Computed values

crystal & space group & case & functional & result & experiment \\
\hline
Sr6S5Te & #12 & on the lattice of Ba6S5Te & PET-OMAD-S (machine-learned potential) & lowest zone-center optical phonon frequency (negative if imaginary) 49.20 1/cm & - \\
LaO2 & P-1 & - & PET-MAD-S 1.6 (machine-learned potential) & lowest zone-center optical phonon frequency (negative if imaginary) 34.82 1/cm & - \\
Zn4SeTe3 & #115 & - & PBEsol & lowest zone-center optical phonon frequency (negative if imaginary) 47.40 1/cm; directionally averaged lattice thermal conductivity κL at room temperature 11.98 W/m·K; basal-plane (⊥ c) lattice thermal conductivity at room temperature 12.37 W/m·K; lattice thermal conductivity κL along c at room temperature 11.21 W/m·K; average lattice thermal conductivity of the isotopically pure crystal at room temperature 12.37 W/m·K & - \\
Na3TaS2Se2 & #42 & - & HSE06 & lowest zone-center optical phonon frequency (negative if imaginary) 45.65 1/cm & - \\
hafnium germanate (HfGeO4) & #119 & - & r2SCAN & lowest zone-center optical phonon frequency (negative if imaginary) 142.9 1/cm; directionally averaged lattice thermal conductivity κL at room temperature 13.37 W/m·K; basal-plane (⊥ c) lattice thermal conductivity at room temperature 14.82 W/m·K; average lattice thermal conductivity of the isotopically pure crystal at room temperature 13.45 W/m·K & - \\
HgPb2ZnTe4 & #12 & on the lattice of HgSn2ZnTe4 & r2SCAN & lowest zone-center optical phonon frequency (negative if imaginary) 27.67 1/cm & - \\
Pb3SnO6 & #148 & +1% uniaxial strain along [11-20] & r2SCAN & lowest zone-center optical phonon frequency (negative if imaginary) 62.11 1/cm; average high-frequency dielectric constant 6.488; direction-averaged n(0) 2.547 & - \\
CaLa2VO6 & #148 & - & r2SCAN & lowest zone-center optical phonon frequency (negative if imaginary) 65.96 1/cm & - \\
Pb6MgSe7 & I4/mmm & on the lattice of Pb6CdSe7 & r2SCAN & lowest zone-center optical phonon frequency (negative if imaginary) -107.7 1/cm & - \\
Y3Zn2 & #65 & - & PBEsol & lowest zone-center optical phonon frequency (negative if imaginary) 83.15 1/cm & - \\
Zn2Pb3Te5 & #119 & on the lattice of Zn2Hg3Te5 & r2SCAN & lowest zone-center optical phonon frequency (negative if imaginary) -54.26 1/cm & - \\
CuIn4AlTe8 & P-42m & - & LDA & lowest zone-center optical phonon frequency (negative if imaginary) 32.34 1/cm & - \\
Sc2SbTe & #166 & - & PBEsol & lowest zone-center optical phonon frequency (negative if imaginary) 119.9 1/cm; ρph(300 K) in the ab plane 23.10 micro-ohm cm; phonon-limited resistivity along the c axis at room temperature 25.18 micro-ohm cm; electron-phonon mass enhancement parameter λ 0.294; electronic mean free path at room temperature 6.960 nm & - \\
VMoSi4 & #12 & - & PBEsol & lowest zone-center optical phonon frequency (negative if imaginary) 229.7 1/cm; electron-phonon mass enhancement parameter λ 0.201; electronic mean free path at room temperature 10.67 nm & - \\
BeZn2S3 & #156 & at 1 GPa & HISS & lowest zone-center optical phonon frequency (negative if imaginary) 70.62 1/cm & - \\
moganite (SiO2) & C2/c & +3% biaxial strain in the (100) plane & r2SCAN & lowest zone-center optical phonon frequency (negative if imaginary) 49.71 1/cm; average high-frequency dielectric constant 2.299; direction-averaged n(0) 1.516 & unstrained SiO2 (amorphous): electronic permittivity 2.13 (293 K, square of refractive index), refractive index 1.458 (visible) \\
MgCu2GeTe4 & #121 & at 4 GPa & r2SCAN & lowest zone-center optical phonon frequency (negative if imaginary) 39.32 1/cm & - \\
wurtzite cadmium sulphide & - & -1.5% uniaxial strain along [1-100] & PET-OMAD-S (machine-learned potential) & lowest zone-center optical phonon frequency (negative if imaginary) 41.03 1/cm & - \\
SrZrO2Se & #99 & - & PBEsol & lowest zone-center optical phonon frequency (negative if imaginary) 111.4 1/cm; average high-frequency dielectric constant 5.281; directionally averaged lattice thermal conductivity κL at room temperature 10.83 W/m·K; basal-plane (⊥ c) lattice thermal conductivity at room temperature 12.81 W/m·K; lattice thermal conductivity κL along c at room temperature 6.862 W/m·K; average lattice thermal conductivity of the isotopically pure crystal at room temperature 11.02 W/m·K & - \\
Au2AgZn & Fm-3m & at 16 GPa & CHGNet 0.3.0 (machine-learned potential) & lowest zone-center optical phonon frequency (negative if imaginary) 90.73 1/cm & - \\
LuCoZn & #74 & - & HSE06 & lowest zone-center optical phonon frequency (negative if imaginary) 34.68 1/cm & - \\
PdGeS4 & P2/m & at 8 GPa & r2SCAN+rVV10 & lowest zone-center optical phonon frequency (negative if imaginary) 129.8 1/cm & - \\
magnesium sulphide (MgS) & #136 & - & PBEsol & lowest zone-center optical phonon frequency (negative if imaginary) 40.24 1/cm & - \\
Cd3SeC3 & #187 & - & HISS & lowest zone-center optical phonon frequency (negative if imaginary) -478.1 1/cm & - \\
CsNaI2 & #129 & - & PET-MAD-S 1.6 (machine-learned potential) & lowest zone-center optical phonon frequency (negative if imaginary) 17.89 1/cm & - \\
Al2CO & P-4m2 & - & PBEsol & lowest zone-center optical phonon frequency (negative if imaginary) 300.2 1/cm & - \\
LiVF6 & #12 & -2.4% uniaxial strain along [001] & r2SCAN+D3(BJ) & lowest zone-center optical phonon frequency (negative if imaginary) -49.92 1/cm; average high-frequency dielectric constant 2.515; direction-averaged n(0) 1.586 & - \\
GaAl2P2Sb & #119 & - & PBEsol & lowest zone-center optical phonon frequency (negative if imaginary) 70.72 1/cm & - \\
ScYO3 & #148 & - & r2SCAN & lowest zone-center optical phonon frequency (negative if imaginary) 168.2 1/cm; directionally averaged lattice thermal conductivity κL at room temperature 9.670 W/m·K; basal-plane (⊥ c) lattice thermal conductivity at room temperature 9.683 W/m·K; lattice thermal conductivity κL along c at room temperature 9.644 W/m·K; average lattice thermal conductivity of the isotopically pure crystal at room temperature 9.672 W/m·K & ScYO3 (cubic sesquioxide, Ia-3): thermal conductivity 4.1 W/(m K) (single crystal, undoped) \\
WPt2Cu & #47 & - & PET-MAD-S 1.6 (machine-learned potential) & lowest zone-center optical phonon frequency (negative if imaginary) 90.93 1/cm & - \\
Ta3W2V & #123 & - & PBEsol & lowest zone-center optical phonon frequency (negative if imaginary) 66.26 1/cm & - \\
Zr3S2Se4 & #164 & +1% biaxial strain in the (0001) plane & rVV10 & lowest zone-center optical phonon frequency (negative if imaginary) 21.34 1/cm & - \\